r2SCAN, for the best-conducting or the mean polarisation run on TaMoPt4 (Pmmm) finished: lowest plasmon energy (best-conducting or mean polarization) = 12.97 eV
r2SCAN+rVV10, for the best-conducting or the mean polarisation run on Hf2NCl2 (P-3m1, trigonal) finished: lowest plasmon energy (best-conducting or mean polarization) = 22.07 eV
r2SCAN, for the best-conducting or the mean polarisation run on CaLuNi2As2 (P63/mmc, hexagonal) finished: lowest plasmon energy (best-conducting or mean polarization) = 15.92 eV
r2SCAN, for the best-conducting or the mean polarisation run on ZrMoSi (Pnma) finished: lowest plasmon energy (best-conducting or mean polarization) = 19.77 eV
r2SCAN+rVV10, for the best-conducting or the mean polarisation run on CaB3C3 (P-62m, hexagonal) finished: lowest plasmon energy (best-conducting or mean polarization) = 1.99 eV
PBEsol, for the best-conducting or the mean polarisation run on Li2Mg2In (R-3m, rhombohedral), wavelength: 300, thickness: 10 (remark: above a zero of ε1 at 0.87 eV that is too damped to count) finished: lowest plasmon energy (best-conducting or mean polarization) = 10.59 eV
r2SCAN, for the best-conducting or the mean polarisation run on Ca3In (Fm-3m, cubic) finished: lowest plasmon energy (best-conducting or mean polarization) = 9.73 eV
PBEsol, for the best-conducting or the mean polarisation run on Mg2Ru2Al (I4/mmm, tetragonal), wavelength: 633, thickness: 10 (remark: above a zero of ε1 at 2.59 eV that is too damped to count) finished: lowest plasmon energy (best-conducting or mean polarization) = 18.43 eV
r2SCAN, for the best-conducting or the mean polarisation run on Ca2MgAl3 (P63/mmc, hexagonal) finished: lowest plasmon energy (best-conducting or mean polarization) = 12.43 eV
r2SCAN+rVV10, for the best-conducting or the mean polarisation run on Li2YBi2 (P-3m1) finished: lowest plasmon energy (best-conducting or mean polarization) = 1.44 eV
r2SCAN, for the best-conducting or the mean polarisation run on Ni4P3S5 (R3, rhombohedral) finished: lowest plasmon energy (best-conducting or mean polarization) = 22.04 eV
r2SCAN, for the best-conducting or the mean polarisation run on Ca3Pd2PtP3 (P-62m, hexagonal), wavelength: 865, thickness: 10 finished: lowest plasmon energy (best-conducting or mean polarization) = 3.69 eV
r2SCAN+rVV10, for the best-conducting or the mean polarisation run on Lu2Cd3Sn3 (R-3m) finished: lowest plasmon energy (best-conducting or mean polarization) = 13.06 eV
r2SCAN, for the best-conducting or the mean polarisation run on Ba5Ac2Nb16O40 (P2/m, monoclinic), wavelength: 555, thickness: 200 (remark: above a zero of ε1 at 1.79 eV that is too damped to count) finished: lowest plasmon energy (best-conducting or mean polarization) = 13.77 eV
r2SCAN+rVV10, for the best-conducting or the mean polarisation run on Ca2Tl2N (P-3m1, trigonal), wavelength: 633, thickness: 10 finished: lowest plasmon energy (best-conducting or mean polarization) = 10.93 eV
r2SCAN, for the best-conducting or the mean polarisation run on BaMg2RhH8 (Pmmm), wavelength: 633, thickness: 10 finished: lowest plasmon energy (best-conducting or mean polarization) = 2.11 eV